Relaxed structures from a DFT study of Cr on Ga's site in GaP (F-43m)

They can include metastable forms and reference structures, such as a clean host or a free molecule. Learned potentials proposed many of the starting structures, and made any amorphous part.

A periodic cell (CrGa127P128, charge +1, net moment 2 μB), relaxed in HSE06:
256
Lattice="-10.9302 10.9302 10.9302 10.9302 -10.9302 10.9302 10.9302 10.9302 -10.9302" pbc="T T T"
Ga 10.906 8.19 -8.19
Ga 8.19 10.906 -8.191
P 6.829 6.829 -6.829
P 12.297 6.837 -6.837
P 9.563 9.563 -6.823
P 6.837 12.297 -6.837
Ga 5.461 5.462 -5.462
Ga 10.924 5.466 -5.467
Ga 8.191 8.191 -5.457
Ga 5.466 10.925 -5.467
P 6.828 4.097 -4.097
P 12.296 4.102 -4.102
P 4.097 6.829 -4.097
P 9.563 6.83 -4.096
P 6.83 9.563 -4.097
P 4.102 12.296 -4.103
Ga 5.466 2.729 -2.729
Ga 10.929 2.734 -2.734
Ga 16.386 2.739 -2.739
Ga 2.729 5.467 -2.729
Ga 8.195 5.462 -2.73
Ga 13.66 5.468 -2.734
Ga 5.462 8.196 -2.73
Ga 10.929 8.197 -2.729
Ga 2.734 10.929 -2.734
Ga 8.197 10.929 -2.729
Ga 5.468 13.66 -2.735
Ga 2.739 16.387 -2.739
P 6.834 1.366 -1.366
P 12.295 1.367 -1.367
P 17.752 1.367 -1.368
P 4.093 4.093 -1.367
P 9.564 4.099 -1.366
P 15.026 4.1 -1.367
P 1.366 6.835 -1.366
P 6.828 6.828 -1.366
P 12.296 6.831 -1.366
P 4.099 9.565 -1.366
P 9.563 9.563 -1.365
P 1.367 12.295 -1.367
P 6.831 12.296 -1.366
P 4.1 15.027 -1.367
P 1.367 17.753 -1.367
P 1.347 1.348 -1.348
Cr -0.001 0 0
Ga 5.475 0 0
Ga 10.93 0 0
Ga 16.385 0 0
Ga 2.74 2.74 0.024
Ga 8.201 2.734 0.002
Ga 13.659 2.733 -0.001
Ga 0 5.476 0
Ga 5.463 5.464 0.006
Ga 10.93 5.465 0
Ga 2.733 8.201 0.001
Ga 8.196 8.196 0.001
Ga 0 10.93 0
Ga 5.465 10.93 0
Ga 2.733 13.66 -0.001
Ga 0 16.385 0
P 1.348 -1.349 1.348
P -1.349 1.349 1.348
P 6.835 -1.366 1.367
P 12.295 -1.367 1.367
P 17.752 -1.368 1.367
P 4.108 1.368 1.368
P 9.565 1.368 1.368
P 15.025 1.366 1.366
P 1.367 4.108 1.368
P 6.834 4.1 1.367
P 12.296 4.099 1.366
P -1.366 6.835 1.366
P 4.1 6.834 1.367
P 9.564 6.831 1.366
P 1.367 9.565 1.368
P 6.831 9.564 1.366
P -1.368 12.295 1.368
P 4.099 12.296 1.366
P 1.366 15.025 1.366
P -1.368 17.752 1.367
Ga 5.466 -2.729 2.73
Ga 10.929 -2.734 2.735
Ga 16.386 -2.74 2.739
Ga 2.74 0.024 2.74
Ga 8.201 0.002 2.734
Ga 13.659 -0.001 2.733
Ga 0.024 2.74 2.74
Ga 5.473 2.739 2.74
Ga 10.931 2.735 2.735
Ga 16.394 2.729 2.729
Ga -2.729 5.467 2.729
Ga 2.739 5.474 2.739
Ga 8.2 5.468 2.735
Ga 13.665 5.462 2.73
Ga 0.001 8.201 2.734
Ga 5.468 8.201 2.735
Ga 10.931 8.197 2.729
Ga -2.735 10.929 2.735
Ga 2.734 10.931 2.734
Ga 8.196 10.932 2.729
Ga -0.002 13.659 2.734
Ga 5.462 13.665 2.73
Ga -2.74 16.387 2.74
Ga 2.729 16.394 2.729
P 6.829 -4.097 4.097
P 12.296 -4.102 4.103
P 4.093 -1.367 4.094
P 9.564 -1.366 4.099
P 15.026 -1.367 4.1
P 1.367 1.367 4.108
P 6.834 1.367 4.101
P 12.296 1.366 4.099
P -1.367 4.093 4.093
P 4.101 4.101 4.101
P 9.564 4.103 4.103
P 15.032 4.097 4.097
P -4.097 6.829 4.097
P 1.367 6.834 4.1
P 6.833 6.834 4.101
P 12.297 6.83 4.096
P -1.367 9.564 4.099
P 4.102 9.564 4.102
P 9.564 9.564 4.095
P -4.103 12.296 4.103
P 1.366 12.296 4.099
P 6.83 12.298 4.096
P -1.368 15.026 4.1
P 4.096 15.032 4.097
Ga 5.461 -5.462 5.462
Ga 10.924 -5.466 5.467
Ga 2.729 -2.729 5.467
Ga 8.196 -2.73 5.462
Ga 13.66 -2.734 5.468
Ga 0 0 5.476
Ga 5.464 0.006 5.464
Ga 10.93 0 5.465
Ga -2.729 2.729 5.467
Ga 2.739 2.739 5.474
Ga 8.2 2.735 5.468
Ga 13.665 2.73 5.462
Ga -5.462 5.462 5.462
Ga 0.005 5.464 5.464
Ga 5.468 5.469 5.469
Ga 10.936 5.467 5.467
Ga -2.73 8.196 5.463
Ga 2.734 8.2 5.468
Ga 8.201 8.201 5.464
Ga -5.467 10.925 5.467
Ga -0.001 10.93 5.465
Ga 5.466 10.936 5.467
Ga -2.735 13.66 5.468
Ga 2.729 13.665 5.462
P 6.829 -6.829 6.829
P 12.297 -6.837 6.837
P 4.097 -4.097 6.829
P 9.563 -4.096 6.83
P 1.366 -1.366 6.835
P 6.828 -1.366 6.828
P 12.296 -1.366 6.831
P -1.366 1.366 6.835
P 4.1 1.367 6.834
P 9.564 1.366 6.832
P -4.097 4.097 6.829
P 1.367 4.1 6.834
P 6.833 4.101 6.834
P 12.297 4.096 6.83
P -6.829 6.829 6.829
P -1.366 6.828 6.828
P 4.101 6.833 6.833
P 9.563 6.837 6.837
P -4.097 9.563 6.83
P 1.365 9.564 6.831
P 6.837 9.563 6.837
P -6.838 12.297 6.838
P -1.366 12.296 6.832
P 4.096 12.297 6.83
Ga 10.906 -8.19 8.19
Ga 8.191 -5.457 8.191
Ga 5.462 -2.73 8.196
Ga 10.929 -2.729 8.197
Ga 2.733 0.001 8.201
Ga 8.196 0.001 8.196
Ga 0.001 2.733 8.201
Ga 5.468 2.734 8.201
Ga 10.931 2.729 8.197
Ga -2.73 5.462 8.196
Ga 2.734 5.468 8.2
Ga 8.201 5.464 8.201
Ga -5.457 8.191 8.191
Ga 0.001 8.196 8.196
Ga 5.463 8.201 8.201
Ga 10.954 8.19 8.19
Ga -8.191 10.906 8.19
Ga -2.73 10.929 8.197
Ga 2.729 10.932 8.197
Ga 8.19 10.954 8.19
P 9.563 -6.822 9.563
P 6.83 -4.096 9.563
P 4.099 -1.366 9.565
P 9.563 -1.365 9.563
P 1.367 1.367 9.565
P 6.831 1.365 9.564
P -1.366 4.099 9.565
P 4.102 4.102 9.565
P 9.564 4.095 9.564
P -4.097 6.83 9.563
P 1.365 6.831 9.564
P 6.837 6.837 9.564
P -6.823 9.563 9.563
P -1.366 9.563 9.563
P 4.095 9.564 9.564
P 9.581 9.582 9.582
Ga 8.19 -8.19 10.906
Ga 5.466 -5.467 10.925
Ga 2.734 -2.735 10.929
Ga 8.197 -2.729 10.929
Ga 0 0 10.93
Ga 5.465 0 10.931
Ga -2.735 2.735 10.929
Ga 2.734 2.734 10.932
Ga 8.197 2.729 10.932
Ga -5.467 5.467 10.925
Ga -0.001 5.465 10.93
Ga 5.466 5.466 10.936
Ga -8.19 8.19 10.906
Ga -2.73 8.197 10.929
Ga 2.729 8.197 10.932
Ga 8.189 8.19 10.955
P 6.837 -6.837 12.297
P 4.102 -4.103 12.296
P 1.367 -1.368 12.295
P 6.831 -1.366 12.297
P -1.368 1.368 12.295
P 4.099 1.366 12.296
P -4.103 4.103 12.296
P 1.366 4.099 12.296
P 6.83 4.096 12.298
P -6.838 6.837 12.297
P -1.366 6.831 12.297
P 4.096 6.83 12.298
Ga 5.468 -2.735 13.66
Ga 2.733 -0.001 13.66
Ga -0.002 2.733 13.66
Ga 5.462 2.73 13.665
Ga -2.735 5.468 13.66
Ga 2.729 5.462 13.665
P 4.1 -1.367 15.027
P 1.366 1.366 15.026
P -1.368 4.1 15.027
P 4.096 4.097 15.032
Ga 2.739 -2.739 16.387
Ga -0.001 0 16.385
Ga -2.74 2.739 16.387
Ga 2.729 2.729 16.394
P 1.367 -1.367 17.753
P -1.368 1.367 17.753

A periodic cell (CrGa127P128, net moment 3 μB), relaxed in HSE06:
256
Lattice="-10.9302 10.9302 10.9302 10.9302 -10.9302 10.9302 10.9302 10.9302 -10.9302" pbc="T T T"
P 9.563 9.563 -6.84
Ga 5.466 5.466 -5.465
Ga 8.198 8.199 -5.47
P 6.838 4.103 -4.101
P 12.296 4.104 -4.104
P 4.103 6.838 -4.101
P 9.567 6.835 -4.103
P 6.835 9.567 -4.103
P 4.104 12.296 -4.104
Ga 5.475 2.74 -2.733
Ga 10.931 2.737 -2.735
Ga 16.394 2.733 -2.731
Ga 2.739 5.475 -2.733
Ga 8.203 5.47 -2.734
Ga 13.662 5.469 -2.736
Ga 5.47 8.204 -2.734
Ga 10.932 8.201 -2.736
Ga 2.737 10.932 -2.735
Ga 8.2 10.933 -2.736
Ga 5.469 13.663 -2.736
Ga 2.733 16.394 -2.731
P 6.837 1.369 -1.367
P 12.296 1.37 -1.367
P 17.757 1.363 -1.364
P 4.141 4.141 -1.373
P 9.567 4.103 -1.366
P 15.028 4.101 -1.367
P 1.369 6.837 -1.367
P 6.849 6.849 -1.369
P 12.297 6.834 -1.367
P 4.103 9.567 -1.367
P 9.569 9.57 -1.369
P 1.37 12.296 -1.367
P 6.834 12.298 -1.367
P 4.101 15.028 -1.367
P 1.363 17.758 -1.364
P 1.441 1.442 -1.325
Ga 5.471 0.005 0.001
Ga 10.931 0.001 -0.002
Ga 8.201 2.737 0
Ga 13.662 2.736 0.001
Ga 2.797 2.797 0.009
Ga 0.005 5.471 0.001
Ga 5.492 5.492 0.003
Ga 10.932 5.469 0.001
Ga 2.736 8.202 0
Ga 8.208 8.209 0.002
Ga 0 10.931 -0.002
Ga 5.469 10.932 0.001
Ga 2.736 13.662 0.001
P 1.33 -1.329 1.332
P -1.329 1.329 1.33
P 6.834 -1.366 1.365
P 12.295 -1.366 1.366
P 4.114 1.379 1.366
P 9.566 1.368 1.366
P 15.027 1.367 1.365
P 1.379 4.114 1.366
P 6.839 4.106 1.368
P 12.297 4.103 1.369
P -1.366 6.835 1.365
P 4.106 6.84 1.368
P 9.568 6.837 1.37
P 1.367 9.566 1.366
P 6.836 9.569 1.37
P -1.367 12.296 1.366
P 4.103 12.297 1.369
P 1.367 15.027 1.365
Ga 5.463 -2.73 2.729
Ga 10.93 -2.733 2.733
Ga 16.385 -2.737 2.737
Ga 2.724 0.01 2.708
Ga 8.2 0 2.731
Ga 13.661 0.001 2.731
Ga 19.137 -0.009 2.707
Ga 0.01 2.724 2.707
Ga 5.476 2.738 2.737
Ga 10.931 2.734 2.733
Ga 16.398 2.731 2.729
Ga -2.73 5.463 2.729
Ga 2.738 5.476 2.737
Ga 8.203 5.469 2.736
Ga 13.664 5.468 2.737
Ga 0 8.2 2.731
Ga 5.469 8.203 2.736
Ga 10.932 8.2 2.739
Ga -2.733 10.93 2.733
Ga 2.734 10.931 2.733
Ga 8.2 10.933 2.739
Ga 0.001 13.661 2.731
Ga 5.468 13.664 2.737
Ga -2.737 16.386 2.737
Ga 2.73 16.398 2.729
Ga -0.01 19.137 2.707
P 6.829 -4.097 4.097
P 12.295 -4.098 4.101
P 4.091 -1.36 4.083
P 9.565 -1.366 4.099
P 15.025 -1.365 4.099
P 1.368 1.368 4.091
P 6.836 1.366 4.099
P 12.296 1.367 4.099
P 17.771 1.361 4.083
P -1.36 4.09 4.083
P 4.101 4.101 4.098
P 9.566 4.099 4.101
P 15.032 4.098 4.097
P -4.098 6.829 4.097
P 1.366 6.836 4.099
P 6.832 6.833 4.101
P 12.298 6.836 4.108
P -1.366 9.565 4.099
P 4.099 9.566 4.101
P 9.566 9.566 4.107
P -4.098 12.296 4.101
P 1.367 12.297 4.099
P 6.835 12.299 4.108
P -1.365 15.025 4.099
P 4.098 15.032 4.097
P 1.361 17.771 4.083
Ga 5.465 -5.465 5.465
Ga 10.93 -5.463 5.468
Ga 2.73 -2.729 5.454
Ga 8.196 -2.731 5.464
Ga 13.661 -2.73 5.466
Ga 0 0.001 5.455
Ga 5.46 0.001 5.457
Ga 10.931 0.001 5.465
Ga 16.401 0 5.457
Ga -2.729 2.73 5.454
Ga 2.732 2.733 5.46
Ga 8.2 2.731 5.466
Ga 13.665 2.733 5.464
Ga -5.465 5.466 5.465
Ga 0.001 5.46 5.457
Ga 5.465 5.465 5.466
Ga 10.931 5.464 5.468
Ga -2.732 8.196 5.464
Ga 2.731 8.2 5.466
Ga 8.197 8.197 5.469
Ga -5.463 10.93 5.468
Ga 0 10.931 5.465
Ga 5.464 10.932 5.468
Ga -2.73 13.662 5.466
Ga 2.732 13.665 5.464
Ga 0 16.401 5.457
P 6.831 -6.83 6.835
P 12.302 -6.825 6.833
P 4.096 -4.095 6.825
P 9.563 -4.096 6.832
P 1.366 -1.365 6.824
P 6.827 -1.365 6.827
P 12.296 -1.364 6.833
P -1.365 1.366 6.824
P 4.096 1.364 6.827
P 9.565 1.365 6.833
P -4.095 4.096 6.825
P 1.364 4.096 6.827
P 6.828 4.093 6.829
P 12.298 4.098 6.832
P -6.831 6.832 6.835
P -1.365 6.827 6.826
P 4.093 6.829 6.829
P 9.559 6.826 6.834
P -4.097 9.563 6.832
P 1.365 9.565 6.833
P 6.826 9.559 6.833
P -6.825 12.302 6.833
P -1.365 12.297 6.833
P 4.097 12.299 6.832
Ga 10.948 -8.191 8.214
Ga 8.198 -5.463 8.199
Ga 5.462 -2.731 8.195
Ga 10.929 -2.73 8.198
Ga 2.731 -0.001 8.194
Ga 8.194 0 8.196
Ga -0.002 2.731 8.194
Ga 5.461 2.728 8.196
Ga 10.932 2.731 8.198
Ga -2.732 5.462 8.195
Ga 2.727 5.461 8.196
Ga 8.191 5.456 8.198
Ga -5.463 8.198 8.199
Ga 0 8.194 8.195
Ga 5.456 8.192 8.198
Ga 10.913 8.192 8.214
Ga -8.191 10.949 8.214
Ga -2.73 10.93 8.198
Ga 2.731 10.932 8.198
Ga 8.192 10.913 8.214
P 9.568 -6.826 9.566
P 6.83 -4.097 9.563
P 4.097 -1.366 9.563
P 9.561 -1.365 9.564
P 1.362 1.362 9.562
P 6.828 1.364 9.564
P -1.366 4.097 9.563
P 4.082 4.082 9.561
P 9.562 4.095 9.563
P -4.097 6.83 9.563
P 1.364 6.828 9.564
P 6.79 6.791 9.558
P 9.49 9.49 9.606
P -6.826 9.568 9.566
P -1.365 9.562 9.563
P 4.094 9.562 9.563
Ga 8.209 -8.208 10.923
Ga 5.469 -5.468 10.929
Ga 2.734 -2.733 10.931
Ga 8.195 -2.731 10.931
Ga 0 0.001 10.933
Ga 5.462 -0.001 10.931
Ga -2.733 2.734 10.931
Ga 2.722 2.723 10.933
Ga 8.194 2.73 10.93
Ga 5.439 5.439 10.933
Ga -5.468 5.469 10.929
Ga -0.001 5.462 10.931
Ga 10.926 5.46 10.931
Ga 8.134 8.134 10.94
Ga -8.209 8.209 10.923
Ga -2.731 8.195 10.931
Ga 2.729 8.195 10.93
Ga 5.46 10.926 10.931
P 6.84 -6.839 12.292
P 4.102 -4.101 12.298
P 1.367 -1.366 12.3
P 6.828 -1.366 12.299
P -1.367 1.367 12.3
P 4.095 1.363 12.3
P -4.101 4.102 12.298
P 1.363 4.095 12.3
P 6.825 4.092 12.298
P -6.839 6.84 12.293
P -1.366 6.828 12.299
P 4.091 6.825 12.298
P 9.552 6.817 12.297
P 6.817 9.552 12.297
Ga 5.463 -2.732 13.667
Ga 2.731 -0.001 13.67
Ga -0.002 2.731 13.67
Ga 5.462 2.728 13.666
Ga -2.733 5.463 13.667
Ga 2.728 5.462 13.666
P 4.095 -1.367 15.038
P 1.365 1.365 15.038
P -1.367 4.096 15.038
P 4.098 4.099 15.031
P 6.83 6.83 15.028
Ga 2.726 -2.726 16.413
Ga 0 0.001 16.41
Ga -2.726 2.727 16.413
Ga 2.734 2.734 16.399
P 1.36 -1.359 17.79
P -1.359 1.36 17.79
Cr 0.001 0 21.74

A periodic cell (CrGa127P128, charge -1, net moment 4 μB), relaxed in HSE06:
256
Lattice="-10.9302 10.9302 10.9302 10.9302 -10.9302 10.9302 10.9302 10.9302 -10.9302" pbc="T T T"
P 12.259 9.51 -9.51
Ga 10.942 8.159 -8.159
Ga 8.235 10.962 -8.202
P 6.838 6.832 -6.832
P 12.299 6.795 -6.795
P 9.567 9.558 -6.825
P 6.835 12.297 -6.824
Ga 5.468 5.469 -5.469
Ga 8.203 8.201 -5.463
Ga 13.664 8.191 -5.46
Ga 5.469 10.935 -5.464
Ga 10.932 5.442 -5.442
P 6.828 4.098 -4.098
P 12.3 4.082 -4.082
P 4.102 6.838 -4.103
P 9.563 6.826 -4.093
P 6.832 9.565 -4.096
P 12.296 9.561 -4.096
P 4.099 12.296 -4.097
Ga 5.452 2.734 -2.734
Ga 10.93 2.722 -2.722
Ga 16.423 2.72 -2.719
Ga 8.195 5.463 -2.73
Ga 13.67 5.456 -2.726
Ga 5.466 8.2 -2.733
Ga 10.932 8.193 -2.732
Ga 2.731 10.931 -2.733
Ga 8.199 10.931 -2.732
Ga 5.464 13.663 -2.73
Ga 2.727 16.394 -2.729
P 6.815 1.364 -1.364
P 12.302 1.361 -1.361
P 17.802 1.36 -1.36
P 4.095 4.106 -1.366
P 9.56 4.093 -1.363
P 15.042 4.092 -1.364
P 6.831 6.833 -1.365
P 12.299 6.825 -1.364
P 4.098 9.565 -1.366
P 9.566 9.562 -1.366
P 6.832 12.296 -1.365
P 4.097 15.026 -1.365
Cr -0.001 0 0
Ga 5.433 0 0
Ga 10.93 0 0
Ga 16.427 0 0
Ga 2.694 2.728 -0.031
Ga 8.186 2.728 -0.001
Ga 13.674 2.728 0.002
Ga 0 5.464 0
Ga 5.46 5.466 -0.004
Ga 10.93 5.459 0
Ga 2.73 8.198 -0.001
Ga 8.198 8.197 -0.001
Ga 13.662 8.197 0.001
Ga 0 10.93 0
Ga 5.465 10.93 0
Ga 2.73 13.663 0.001
Ga 0 16.397 0
Ga 5.46 16.395 0.005
Ga 2.694 19.132 0.031
P 6.815 -1.364 1.364
P 12.302 -1.361 1.361
P 17.802 -1.36 1.36
P -1.329 1.42 1.421
P 4.058 1.36 1.36
P 9.558 1.361 1.361
P 15.045 1.364 1.364
P 1.363 4.105 1.372
P 6.818 4.092 1.364
P 12.3 4.093 1.364
P -1.366 6.834 1.369
P 4.097 6.834 1.366
P 9.561 6.825 1.365
P 1.364 9.564 1.368
P 6.832 9.564 1.365
P 12.294 9.562 1.366
P -1.365 12.296 1.368
P 4.098 12.295 1.366
P 1.366 15.026 1.369
P -1.363 17.755 1.372
P 4.094 17.754 1.367
Ga 5.452 -2.734 2.735
Ga 10.93 -2.722 2.722
Ga 16.423 -2.72 2.72
Ga 2.694 -0.031 2.728
Ga 8.186 -0.002 2.728
Ga 13.674 0.001 2.728
Ga 5.437 2.72 2.72
Ga 10.93 2.722 2.722
Ga 16.408 2.734 2.735
Ga -2.734 5.47 2.74
Ga 2.727 5.466 2.73
Ga 8.19 5.456 2.726
Ga 13.665 5.463 2.731
Ga -0.003 8.198 2.737
Ga 5.464 8.197 2.73
Ga 10.928 8.193 2.732
Ga -2.732 10.931 2.734
Ga 2.731 10.929 2.734
Ga 8.2 10.929 2.733
Ga 0.002 13.662 2.737
Ga 5.466 13.66 2.734
Ga -2.728 16.394 2.73
Ga 2.734 16.391 2.74
Ga -0.012 2.771 2.771
P 6.828 -4.098 4.098
P 12.3 -4.082 4.082
P 4.094 -1.366 4.106
P 9.56 -1.364 4.093
P 15.042 -1.364 4.092
P 1.363 1.372 4.106
P 6.818 1.364 4.092
P 12.3 1.363 4.093
P -1.37 4.135 4.136
P 4.092 4.098 4.098
P 9.56 4.082 4.082
P 15.032 4.098 4.098
P -4.103 6.838 4.104
P 1.367 6.837 4.105
P 6.828 6.827 4.093
P 12.297 6.826 4.094
P -1.369 9.565 4.105
P 4.099 9.565 4.098
P 9.564 9.561 4.096
P -4.099 12.296 4.098
P 1.368 12.295 4.105
P 6.832 12.296 4.096
P -1.367 15.024 4.105
P 4.102 15.023 4.103
Ga 10.932 -5.443 5.443
Ga 10.928 5.442 5.443
Ga 5.468 -5.469 5.469
Ga 8.195 -2.731 5.463
Ga 13.67 -2.726 5.456
Ga 0 0 5.464
Ga 5.46 -0.005 5.466
Ga 10.93 0 5.459
Ga -2.734 2.739 5.47
Ga 2.727 2.729 5.467
Ga 8.19 2.726 5.457
Ga 13.665 2.731 5.463
Ga -5.469 5.469 5.469
Ga -0.002 5.488 5.488
Ga 5.461 5.461 5.461
Ga -2.741 8.204 5.474
Ga 2.735 8.199 5.468
Ga 8.196 8.191 5.461
Ga 13.657 8.201 5.464
Ga 0 10.93 5.471
Ga 5.47 10.926 5.465
Ga -2.735 13.661 5.468
Ga 2.74 13.656 5.474
P 6.838 -6.832 6.833
P 12.299 -6.795 6.795
P 4.102 -4.103 6.838
P 9.563 -4.094 6.826
P 6.831 -1.366 6.833
P 12.299 -1.365 6.826
P -1.366 1.369 6.834
P 4.097 1.365 6.834
P 9.561 1.365 6.826
P -4.103 4.103 6.838
P 1.367 4.104 6.837
P 6.828 4.093 6.827
P 12.297 4.094 6.826
P -1.371 6.848 6.849
P 4.102 6.832 6.832
P 9.561 6.795 6.795
P 15.022 6.832 6.832
P -4.112 9.566 6.839
P 1.37 9.567 6.837
P 6.835 9.564 6.825
P 12.293 9.558 6.825
P -1.371 12.294 6.837
P 4.112 12.294 6.839
Ga 10.942 -8.159 8.159
Ga 8.203 -5.464 8.201
Ga 13.664 -5.461 8.191
Ga 5.466 -2.733 8.2
Ga 10.932 -2.732 8.193
Ga 2.73 -0.001 8.198
Ga 8.198 -0.001 8.197
Ga -0.003 2.737 8.198
Ga 5.464 2.73 8.197
Ga 10.928 2.732 8.193
Ga -2.741 5.474 8.204
Ga 2.735 5.467 8.2
Ga 8.196 5.46 8.191
Ga -5.493 8.21 8.211
Ga 0 8.208 8.209
Ga 5.477 8.196 8.196
Ga 10.918 8.159 8.159
Ga -2.745 10.932 8.202
Ga 2.744 10.929 8.202
Ga 8.236 10.899 8.203
P 12.259 -9.51 9.51
P 9.601 9.51 9.51
P 9.567 -6.825 9.558
P 6.832 -4.096 9.565
P 12.296 -4.096 9.562
P 4.098 -1.366 9.565
P 9.566 -1.366 9.563
P 1.364 1.368 9.564
P 6.832 1.365 9.564
P 12.294 1.366 9.563
P -1.369 4.105 9.566
P 4.099 4.097 9.565
P 9.564 4.096 9.562
P -4.112 6.838 9.566
P 1.37 6.837 9.567
P 6.835 6.824 9.564
P 12.293 6.825 9.558
P -6.872 9.57 9.57
P -1.373 9.569 9.569
P 4.115 9.566 9.566
Ga 5.47 -5.465 10.935
Ga 8.2 -2.733 10.932
Ga 0 0 10.93
Ga 5.465 0 10.93
Ga -2.732 2.733 10.931
Ga 2.731 2.733 10.93
Ga 8.199 2.732 10.929
Ga 0 5.471 10.93
Ga 5.47 5.464 10.926
Ga -2.745 8.202 10.932
Ga 2.744 8.202 10.929
Ga 8.236 8.202 10.899
Ga 8.236 -8.202 10.962
P 6.835 -6.824 12.297
P 4.099 -4.098 12.296
P 6.832 -1.365 12.297
P -1.365 1.368 12.297
P 4.098 1.366 12.296
P -4.099 4.097 12.296
P 1.368 4.105 12.295
P 6.832 4.096 12.296
P -1.371 6.837 12.294
P 4.112 6.838 12.295
Ga 5.464 -2.73 13.664
Ga 2.73 0.001 13.663
Ga 0.002 2.737 13.662
Ga 5.466 2.733 13.66
Ga -2.735 5.467 13.661
Ga 2.74 5.474 13.657
P 4.097 -1.366 15.027
P 1.366 1.369 15.027
P -1.367 4.104 15.024
P 4.102 4.103 15.023
Ga 0 0 16.397
Ga 5.46 0.004 16.395
Ga -2.728 2.729 16.394
Ga 2.734 2.739 16.391
P -1.363 1.372 17.755
P 4.095 1.366 17.755
Ga 2.694 0.031 19.133
